## surface reaction SiHI* → SiI* + H* on the Ni-terminated δ-Ni2Si(100) surface (axes b < a < c)
harmonic transition-state theory on RPBE//rev-vdW-DF2 results
remark: a bond is so stretched that an adsorbate may be little more than its pieces
log10 of the backward rate constant in s⁻¹ (300 °C, per site at unit coverages): 12.4

## single Mo atom adsorbed on W(211)
PBEsol results
distance to the nearest W atom (at its lowest site): 2.42 Å
height above the clean surface's outermost atom (at its lowest site): 1.11 Å
Bader charge (at its lowest site): -0.10 e
magnitude of its Hirshfeld spin moment (at its lowest site): 0.00 μB

## unsupported (110) nanosheet of 16 cation layers taken from cubic rock-salt AlN (Fm-3m), bare
r²SCAN+rVV10 results
remark: not checked against measurements
mean cation Bader charge in cation layer 7 (counted from the surface, mean of both faces): 2.47 e
mean cation Bader charge in cation layer 8 (counted from the surface, mean of both faces): 2.47 e

## amorphous InGaZnO4 generated with a cooling rate of 270 K/ps, O atom (neighbours Ga at 1.87 Å (which has 5 O), In at 2.05 Å (5 O), In at 2.14 Å (6 O); 1.94 Å from the defect) at an O vacancy (charge +2; the missing O was bonded to 3 In; nearest metals In at 2.3 Å, In at 2.5 Å, In at 2.7 Å, In at 3.2 Å and Ga at 3.5 Å)
LAK on r²SCAN geometries results
remark: such values missed their lab check; a learned potential made the glass
quadrupole coupling C_Q of ¹⁷O: -4.58 MHz
field-gradient asymmetry η: 0.69

## OH-terminated amorphous HfO2 (6.7 OH nm⁻²), reaction O-H* + MoO2Cl2 → O-MoO2Cl* + HCl at a full inhibitor layer of aniline (bound by aniline + OH* → C6H6N* + H2O; 4.2 per nm²), 1.19 nm² cell
rev-vdW-DF2//r²SCAN+rVV10 results
remark: not checked against measurements; one patch of a glass that a learned potential made
reaction energy (from the separated reactants to the separated products): 0.25 eV

## PtAl [P213], off-center Cl on Pt's site
r2SCAN results
relaxation volume (216-site supercell): 9.1 Å³
distance from the defect atom to the nearest Al atom: 2.36 Å
displacement of the Cl defect atom from the center of its site: 0.69 Å
Bader charge of the Cl defect atom: -1.05 e

## gallium mononitride (GaN), N vacancy, charge +3
HSE06 results
remark: a lower structure may have been missed; this charge state may not be the stable one
distance from the vacant site to Ga (the 3 nearest Ga): 2.33 Å
distance from the vacant site to Ga (the 4th nearest Ga): 2.44 Å

## elemental silicon (Si), Sn_{Si}-Si_{i} associate, net spin 0 μB at charge +2 and 1 μB at charge +1
r²SCAN + one-dimensional multiphonon theory with HSE06 coupling results
remark: one charge is never the lowest (negative U); such values missed their lab check badly, and real capture can be far faster
direct multiphonon capture cross-section at 300 K (hole capture at charge +1): 6.9e-18 cm²

## amorphous mixed oxide of indium, gallium and zinc in the atomic proportions 1:2:1, O atom (neighbours Ga at 1.89 Å (which has 4 O), Zn at 2.06 Å (4 O), In at 2.11 Å (5 O), In at 2.54 Å (6 O); 3.25 Å from the defect) at interstitial H (charge -1; as H on metal; nearest metals Zn at 1.5 Å, Ga at 2.1 Å, In at 3.3 Å, Zn at 3.4 Å and Ga at 3.5 Å)
LAK ΔSCF on r²SCAN geometries results
remark: not checked against measurements; a learned potential made the glass; usually not the lowest form at this charge; includes a lasting rearrangement of the glass; without the cell's charged background, about 0.2 eV higher per unit of positive charge
core-level O 1s binding-energy shift (relative to its element's mean in the defect-free film): 0.02 eV

## 4H-polytype SiC(11-20) covered by H, neutral N atom on C's site, 1.07 nm² cell
rev-vdW-DF2//r²SCAN+rVV10 results
remark: r2SCAN+rVV10 missed its lab check; may include the trapping of the dopant's carrier
segregation energy from the fifth atomic layer to the top atomic layer (negative if favourable): 0.28 eV
segregation energy from the fifth atomic layer to the third atomic layer (negative if favourable): 0.04 eV
segregation energy from the fifth atomic layer to the fourth atomic layer (negative if favourable): 0.00 eV
segregation energy from the fifth atomic layer to the top atomic layer, with that site's H gone to the gas as ½ H2 (negative if favourable): -1.56 eV

## gallium monoarsenide (GaAs), O_{As}-Va_{Ga} associate, charge -2
r2SCAN results
remark: such values missed their lab check, which had only other elements; one k-point can split like atoms by about 0.3 eV
initial-state Ga 2p binding-energy shift from the perfect crystal (mean over 3 atoms 2.7 Å from the defect's centre): 0.21 eV
initial-state Ga 2p binding-energy shift from the perfect crystal (mean over 6 atoms 4.2 Å from the defect's centre): -0.63 eV

## vacancy-compensated Sc-doped Hf0.5Zr0.5O2 (monoclinic, P21/c) with 6.25% Sc on cation sites and 1.56% vacancies on O sites, clamped to the polar phase's (001) plane at +3% biaxial strain, in its own lowest orientation, one quasi-random Hf15Zr15Sc2O63 cell
r2SCAN results
remark: not checked against measurements
shortest edge of the pseudocubic cell: 5.109 Å
middle edge of the pseudocubic cell: 5.202 Å
longest edge of the pseudocubic cell: 5.415 Å

## a-SiO2 after densification, one CO molecule, at one cell's bottleneck, in a ring of 9 Si and 9 O atoms, centred 2.12 Å from the nearest atom of the undisturbed glass, closest contact C to O 2.38 Å
r²SCAN+rVV10 results
remark: not checked against measurements; the glass is a bond-switching model
barrier to permeation (highest point of the easiest path through the glass, relative to the free gas): 1.91 eV
barrier to diffusion (highest point of the easiest path through the glass, relative to the lowest site): 1.93 eV
zero-point correction to the barrier to permeation: 0.07 eV

## F-terminated rutile TiO2(110) with terminal and bridging fluorine densities of 5.2 and 5.2 nm⁻², respectively, etch step *TiF2 + HCl(g) → *TiF2-Cl + H (on 1 O) (HCl splitting its H-Cl bond), at a site where one Ti atom starts bonded to O at 1.86, O at 1.90, O at 1.90, O at 2.02, F at 1.97, F at 1.97 Å, 1.15 nm² cell
rev-vdW-DF2//r²SCAN+rVV10 results
remark: not checked against measurements; sensitive to the slab's thickness; the surface is metastable, as it has a lower form
adsorption energy before reaction (negative if bound): -0.17 eV

## perovskite compound NaTaO3, (001) film at +1% biaxial strain, space group P21/m, pseudocubic axes a ≤ b
LDA results
remark: the same calculation in PBEsol on the r2SCAN+rVV10 structure missed its lab check
optical permittivity along a: 5.33
optical permittivity along b: 5.32
optical permittivity along c: 5.28

## reaction C6H6* → CHCHCHCHCHCH* on Rh(111)
rev-vdW-DF2 results
C-C distance in the transition state (breaking bond): 2.04 Å
magnitude of the transition state's imaginary frequency (rigid slab): 492 cm-1
net Bader charge on the adsorbate in the transition state: -0.29 e
zero-point correction to the forward barrier: -0.10 eV

## clean (100) surface of TiN, inhibitor layer of aniline (bound by aniline → C6H6N* + ½ H2), 1.78 nm² cell
optB88-vdW//r²SCAN+rVV10 results
remark: r2SCAN+rVV10 missed its lab check on layers' densities and losses; its electronic state is in doubt
reaction energy per added molecule (from 0 to 0.6 per nm²): -1.19 eV
reaction energy per added molecule (from 0.6 to 1.1 per nm²): -1.25 eV
reaction energy per added molecule (from 1.1 to 1.7 per nm²): -1.32 eV
reaction energy per added molecule (from 1.7 to 2.2 per nm²): -1.33 eV
reaction energy per added molecule (from 2.2 to 2.8 per nm²): -1.24 eV
reaction energy per added molecule (from 2.8 to 3.4 per nm²): -1.33 eV

## bare (110)-oriented molybdenum surface, C atom (bonded to 3 H and Hf, and to 2 Mo of the surface) of intact adsorbed HfCp2Me2, coverage 0.89 per nm²
PBEsol ΔSCF on r²SCAN+rVV10 geometries results
remark: its lab check passed, but had no case like this; partly dissociated, with a bond stretched by over 18%; at best metastable, as a reacted form is lower
core-level C 1s binding energy (from the Fermi level, calibrated to one measured line): 284.60 eV

## the reaction SiH2Br* → SiH2* + Br* on C54-TiSi2(131)
non-spin-polarized r²SCAN+rVV10//rev-vdW-DF2 results
remark: the same calculation in rev-vdW-DF2 missed its lab check; these minima needn't be the lowest
forward barrier from the local minimum just before the transition state: 0.027 eV
reverse barrier from the local minimum just after the transition state: 0.487 eV

## CH3 on S's site in free-standing monolayer 2H-WS2
r²SCAN+rVV10 results
remark: the same atoms are lower as another defect; such values missed their lab check
transition level above valence band (+1/0): 1.06 eV
transition level below conduction band (+1/0): 0.92 eV
transition level relative to the vacuum level (+1/0): -4.89 eV
transition level above valence band (0/-1): 1.91 eV
transition level below conduction band (0/-1): 0.06 eV
transition level relative to the vacuum level (0/-1): -4.04 eV

## amorphous In-Ga-Zn oxide (In:Ga:Zn = 2:2:1), O atom (bonded to 1 In, 1 Ga and 2 Zn at 1.88 to 2.24 Å), defect-free, quenched sample 5
LAK on r²SCAN geometries results
remark: such values missed their lab check; a learned potential made the glass
quadrupole coupling C_Q of ¹⁷O: 3.98 MHz

## OH-terminated amorphous Al2O3 (7.2 OH nm⁻²), reaction Mo(MeCp)(CO)2(NO) → Mo(MeCp)(CO)(NO)* + CO (Mo(MeCp)(CO)2(NO) = dicarbonyl(methylcyclopentadienyl)(nitrosyl)molybdenum) at a full inhibitor layer of bis(dimethylamino)dimethylsilane (bound by SiMe2(NMe2)2 + H* → SiC4H12N* + C2H7N; 1.8 per nm²), less one molecule per cell,, 1.11 nm² cell, gas at 10 Pa
transition-state theory on ωB97M-V//r²SCAN+rVV10 results
remark: not checked against measurements; an unconfirmed saddle; one patch of a glass that a learned potential made; the slab has a lower form; with estimated vibrations
log10 of the net rate per site in s⁻¹, ignoring competing reactions (150 °C): -2.2
log10 of the net rate per site in s⁻¹, ignoring competing reactions (250 °C): -2.2
log10 of the net rate per site in s⁻¹, ignoring competing reactions (350 °C): -2.2

## Cu (111), bare, reaction Hf(NO3)4 → HfN4O12* (with its ring open) at a full inhibitor layer of butanethiol (bound by BuSH → C4H9S* + ½ H2; 6.1 per nm²), less one molecule per cell,, 1.48 nm² cell, gas at 10 Pa
transition-state theory on optB88-vdW//r²SCAN+rVV10 results
remark: not checked against measurements; from a constrained structure, not a true saddle; the inhibitors move aside, over an unknown barrier; the top may be a constrained point on the way into the layer; with estimated vibrations
log10 of the reverse rate constant in s⁻¹ (250 °C): -5.0
log10 of the reaction probability per collision (250 °C): -15.2

## O vacancy holding one H in amorphous In-Ga oxide (In:Ga = 1:1), mean over sites
r2SCAN results
remark: a learned potential made the glass; not checked against measurements; leaves out levels buried in the valence band, so may be too shallow; some of its traps are shallow in r2SCAN, and may ionise in a larger cell
filled Kohn-Sham defect level relative to the conduction band minimum (charge -1): -0.44 eV

## freestanding MoS2 monolayer with adsorbed HCl, coverage 0.72 per nm², intact
HSE06-D3//r²SCAN+rVV10 results
remark: not checked against measurements
adsorption energy (negative if bound): -0.23 eV

## crystalline YF3 [Pnma], etch reaction YF3(s) + Hhfac(g) → YF2(hfac)(g) + HF(g)
ωB97M-V//r²SCAN+rVV10 results
remark: only r2SCAN+rVV10 has a lab check's verdict
overall reaction energy per atom removed: 3.98 eV

## the gas-phase oxidative addition Ru(C2H5)Cp(CO) + CH4 → RuH(C2H5)(CH3)Cp(CO)
ωB97M-V//ωB97X-D3(BJ) results
Eckart tunneling factor at the highest transition state (100 °C): 1.3
Eckart tunneling factor at the highest transition state (200 °C): 1.2
Eckart tunneling factor at the highest transition state (300 °C): 1.1
Eckart tunneling factor at the highest transition state (400 °C): 1.1

## attack of F⁻(aq) that cleaves the Y–O linkage in Y(OH)2(H2O)–OSi(OH)3 (a molecular model of yttrium silicate), 3 further explicit waters, etchant at 1 mol/L, a path on which the metal first binds the new group
LC-ωPBE-D3(BJ)/SMD//B3LYP-D4 results
remark: this method missed its lab check; rough, as its top isn't a saddle; the metal has fewer neighbors than in many solids, so may react far more easily than its film; the metal may hold too few waters; ωB97M-V's barriers on metals are below measured ones; forms with a further bridge, which can be much lower, were left out
Gibbs energy barrier at 25 °C (largest rise from the reactants or any minimum reached first): 36.1 kJ/mol
log10 of the Eyring rate per bond in s⁻¹ (25 °C, 1 mol/L of etchant): 6.5

## the gas-phase ion-pair formation e⁻ + TiCl2(OtBu) → TiCl(OtBu)⁺ + Cl⁻ + e⁻
ωB97M-V//ωB97X-D3(BJ) results
remark: not checked against measurements
thermochemical threshold energy at 0 K: 8.06 eV

## the gas-phase reaction BEtCl2 → BEtCl + Cl
PBE0-D3(BJ) results
remark: not checked against measurements
bond dissociation enthalpy at 298 K: 501.9 kJ/mol
reaction entropy at 298 K and 1 bar: 141 J/(mol K)

## amorphous mixed oxide of indium, gallium and zinc in the atomic proportions 5:1:6, O atom (bonded to 1 In and 3 Zn; 2.66 Å from the defect) at an O vacancy (charge 0; the missing O was bonded to 1 In and 3 Zn; nearest metals In at 1.5 Å, Zn at 1.5 Å, Zn at 2.4 Å, Zn at 2.9 Å and In at 3.5 Å)
LAK on r²SCAN geometries results
remark: such values missed their lab check; a learned potential made the glass; it may ionize in a larger cell
quadrupole coupling C_Q of ¹⁷O: 3.18 MHz

## H2 on PF3/Ir(111) at a precoverage of 2.9 PF3/nm², 1.03 nm² cell
rev-vdW-DF2 results
remark: this method missed its lab check on clean surfaces
adsorption energy (negative if bound): -0.10 eV
change in adsorption energy from the clean surface (positive if weaker): -0.06 eV